Computed values

In<sub>2</sub>S<sub>2</sub>Te (space group Cc) by SCAN+rVV10 -> mean electron mass 0.19 m_e